Calculations on hexagonal Mg₂RuGa(101̄0) (space group P6₃/mmc) (14.9 Å film) with r2SCAN+SOC yield a work function of 3.6 eV.
Calculations on orthorhombic V₆CrOsRu₄ (space group Immm) with DFT (PBEsol) yield a computed band gap of 0.0 eV.
Calculations on rhombohedral La₂FeCoO₆ (space group R3̄) with DFT (PBEsol) yield an elastic constant C44 of 72.11 GPa, a largest spin moment on one atom of 3.458 μB, a Poisson's ratio (Hill average) of 0.355, a longitudinal speed of sound in a polycrystal of 6.149 km/s, a transverse speed of sound in a polycrystal of 2.916 km/s and an elastic Debye temperature of 437.2 K.
Calculations on orthorhombic In₃AsSSe₂(100) (space group Pmn2₁) (4.1 Å film) with DFT (PBEsol) yield an electron affinity of 3.8 eV.
With HSE06 hybrid DFT, we obtain for monoclinic Li₂Ba₂ZrS₅ (space group C2/m) a computed widest gap near the Fermi level of 1.924 eV and a computed gap between filled and empty levels of 1.924 eV.
With r2SCAN meta-GGA, we obtain for a neutral nitrogen antisite on the nickel site in cubic W₃Ni₂N (space group P4₁32) (24-atom cell) a largest shift of a host atom of 0.138 Å.
With DFT (PBEsol), we obtain for the (001) surface of VRh2 (space group Pnma) (15.3 Å film) a surface energy of 2.5 J/m2.
With DFT-LDA, we obtain for Fe6Ga (space group R-3m) a density of states within about 0.2 eV of the Fermi level of 0.734 states/eV per atom, a spin polarisation near the Fermi level of -45.09 % and a largest spin moment on one atom of 2.475 μB.
With r2SCAN meta-GGA, we obtain for tetragonal ordered Cd₀.₂Zn₀.₈S₀.₂Se₀.₈(100) (space group I4̄m2) (4.0 Å film) a computed smallest direct gap of 2.524 eV.
Calculations on a neutral copper antisite on the manganese site in cubic MnCu₃Te₄ (space group P4̄3m) (32-atom cell) with PBEsol+DMFT yield a largest lasting moment of a d shell in the paramagnet of 3.391 μB and a largest instantaneous moment of a d shell of 3.596 μB.
With r2SCAN+D4, we obtain for a neutral copper antisite on the sulfur site in orthorhombic CuHgSI (space group Pna2₁) (32-atom cell, from the pure elements) (remark: doubtful: it includes the strain energy of another functional's geometry) a defect formation energy of 2.3 eV.
With HISS, we obtain for K2CaSn2S4 (space group C2/m) a computed smallest direct gap of 1.902 eV.
Calculations on monoclinic Hf₂Zr₂FeNiAs₂ (space group Pm) with PBEsol+DMFT yield a largest lasting moment of a d shell in the paramagnet of 0.318 μB, a largest instantaneous moment of a d shell of 1.786 μB and a mass enhancement of the quasiparticles of 1.151.
With PET-OMat-S (machine-learned potential), we obtain for hexagonal Sc₂FeCo₃(101̄0) (space group P6₃/mmc) (4.2 Å film) a surface energy of 1.8 J/m2.
Calculations on a tin substitutional on arsenic (4-fold site) in orthorhombic Sr₂MgRh₄As₃ (space group C222) (1 in 9) with DFT (PBEsol) yield a density of states within about 0.4 eV of the Fermi level of 0.469 states/eV per atom.
Calculations on the (110) surface of AgCuSn (space group F-43m) (10.7 Å film) with DFT (PBEsol) yield a work function of 4.5 eV.